formula & space group & system & method & remark & result \\
\hline
RbNaO & P4/nmm & - & DFT (r2SCAN) & - & conduction-band density-of-states effective mass 0.35 m0; effective density of states at the conduction band edge at 300 K 5.1e+18 cm^-3; CB1–CB2 separation 0.63 eV; effective mass (holes) 4.1 m0; m*_DOS,h 6.4 m0; 300 K effective density of valence-band states N_V 4e+20 cm^-3 \\
μ-Ta7Co6 & - & - & DFT (r2SCAN) & - & E_form -0.15 eV atom⁻¹ \\
TbZnSn & P63/mmc & - & DFT (r2SCAN) & - & Im ε_inter at ħω = 3 eV 16; Im ε_inter at ħω = 5 eV 8.5 \\
Y3Tl5 & Cmcm & - & DFT (r2SCAN) & - & elastic stiffness constant C44 18.5 GPa; elastic stiffness constant C55 22.3 GPa; elastic stiffness constant C66 31.4 GPa \\
CoNiZnGe & F-43m & - & DFT (r2SCAN) & - & real part of the dielectric constant at a wavelength of 633 nm 2.3; imaginary part of the dielectric function at 633 nm 15 \\
RbS2AtO8 & C2/m & - & DFT (r2SCAN) & - & magnitude of e²qQ/h at the S site 9.10 MHz; highest-frequency S NQR line 4.69 MHz; electric field gradient V_zz at At -489 ×10²¹ V/m²; η_Q(At) 0.06 \\
KYMo2O8 & Pbcn & - & DFT (r2SCAN) & - & minimum molybdenum–oxygen bond distance d_min 1.72 angstrom; minimum yttrium–oxygen bond distance d_min 2.29 angstrom; minimum potassium–oxygen bond distance d_min 2.71 angstrom \\
ScFeCoB2 & I-4m2 & - & DFT (r2SCAN) & metallic, and in good metals electrons carry most of the heat & bulk/shear modulus ratio 1.83; longitudinal wave velocity 7.89 km/s; speed of sound (transverse waves) 4.43 km/s; mean sound speed 4.93 km/s; θ_D 675 K; κ_ph,min 2.0 W/(m K) \\
Mn5S8 & C2/m & - & DFT (r2SCAN) & - & modulus of rigidity (G) 27.4 GPa; elastic modulus (E) 67.3 GPa; Poisson's ratio 0.23; D_calc 3.70 g cm⁻³; hydrostatic bulk modulus 36.5 GPa; universal anisotropic index 1.3 \\
Tm3SbO7 & Cmcm & - & DFT (r2SCAN) & - & E_form -3.32 eV atom⁻¹ \\
Ca3Y3ScS8 & R-3m & - & DFT (r2SCAN) & - & intensity reflection coefficient at 450 nm 13 %; intensity reflection coefficient at 550 nm 10 %; intensity reflection coefficient at 633 nm 6 %; intensity reflection coefficient at 650 nm 6 % \\
Cu2CrTe4 & I-42m & - & DFT (r2SCAN) & - & Curie–Weiss temperature -689 K \\
KAuSe5 & Ibam & - & r2SCAN+rVV10 & - & calculated direct band gap 1.24 eV; calculated SOC-corrected band gap 1.22 eV \\
Bi2ZnVO6 & P4mm & - & r2SCAN+U & - & average vanadium spin moment with its induced spin polarisation included 1 μ_B \\
CaRu2Sb3 & Cmcm & Mössbauer hyperfine parameters of 99Ru & DFT (r2SCAN) & - & average isomer shift relative to Ru metal -0.64 mm/s \\
BaAu2In & Pnma & - & DFT (r2SCAN) & - & Ba 5d projected DOS at the Fermi level (states/eV per Ba atom) 0.35; Au 5d projected DOS at the Fermi level (states/eV per Au atom) 0.044; In 5s projected DOS at the Fermi level (states/eV per In atom) 0.040; In 5p projected DOS at the Fermi level (states/eV per In atom) 0.45 \\
Ba2CeTiO6 & C2/m & - & DFT (r2SCAN) & - & electric field gradient V_zz at Ba -0.68 ×10²¹ V/m²; η_Q(Ba) 0.63; magnitude of e²qQ/h at the Ba site 3.87 MHz; highest-frequency Ba NQR line 2.06 MHz; electric field gradient V_zz at Ce 0.50 ×10²¹ V/m²; η_Q(Ce) 0.92 \\
ZnGaAlSe4 & I-4 & - & r2SCAN shifted to the HSE06 gap & - & refractive index at 589 nm (E ⊥ c) 2.63; c-axis refractive index at 589 nm 2.65 \\
YAl5 & P6322 & - & DFT (r2SCAN) & - & Im ε_inter at ħω = 0.5 eV 159; Im ε_inter at ħω = 0.75 eV 93; Im ε_inter at ħω = 1 eV 81; Im ε_inter at ħω = 1.25 eV 69; Im ε_inter at ħω = 1.5 eV 56; Im ε_inter at ħω = 2 eV 34 \\
LaNi2Cu9 & I41/amd & - & DFT (r2SCAN) & - & electric field gradient V_zz at La 3.79 ×10²¹ V/m²; η_Q(La) 0.00; magnitude of e²qQ/h at the La site 18.9 MHz; highest-frequency La NQR line 4.04 MHz; electric field gradient V_zz at Ni 1.96 ×10²¹ V/m²; η_Q(Ni) 0.79 \\
PbSnO4 & Cmmm & - & DFT (r2SCAN) & - & effective mass of electrons along the crystallographic c axis 0.13 m0; electron mass parallel to the b-axis 0.14 m0; electron effective mass along a 0.15 m0 \\
Ca2Au3In4Ge2 & Cmmm & - & DFT (r2SCAN) & - & wavelength of the reflectance dip 600 nm; reflectivity at the dip 54 % \\
BaAu2F12 & P-4m2 & - & r2SCAN+rVV10 & - & average QTAIM atomic volume of Ba 24.1 Å^3; average QTAIM atomic volume of Au 11.4 Å^3; average QTAIM atomic volume of F 15.0 Å^3 \\
BaGa2AlGe & Imm2 & - & DFT (r2SCAN) & - & intensity reflection coefficient at 450 nm 61 %; intensity reflection coefficient at 550 nm 60 %; intensity reflection coefficient at 633 nm 59 %; intensity reflection coefficient at 650 nm 59 % \\
Y2CoAl & P4/mmm & - & DFT (r2SCAN) & - & average Y Bader charge 1.42 e; average Co Bader charge -1.53 e; average Al Bader charge -1.31 e \\
La3UO7 & Cmcm & - & r2SCAN+U & - & magnetic moment per atom 0.09 μB/atom \\
ordered LaPt2Sb1.5As0.5 & P-4m2 & - & DFT (r2SCAN) & - & cell volume per atom 22.3 Å³ per atom \\
IrBiAs & P21/c & - & DFT (r2SCAN) & - & elastic stiffness constant C46 -24.1 GPa \\
La2Ir4InGe3 & P-4m2 & - & DFT (r2SCAN) & - & N(E_F) including spin-orbit coupling 0.53 per eV per atom \\
NdGeSi & Imma & - & DFT (r2SCAN) & - & distance between nearest silicon atoms 2.37 angstrom; minimum germanium–silicon bond distance d_min 2.50 angstrom; minimum neodymium–germanium bond distance d_min 3.17 angstrom \\
C13H11N3O2Os & P-1 & - & r2SCAN+rVV10 shifted to the HSE06 gap & - & long-wavelength limit of the optical refractive index n_∞ 1.96; optical permittivity ε_opt 3.84; refractive index n (λ = 589 nm) 2.05; Δn(λ → ∞) 0.423; birefringence at 589 nm 0.514; Abbe number V_d 12 \\
Ca3In4Al2 & C2/m & - & DFT (r2SCAN) & - & E_form -0.44 eV atom⁻¹ \\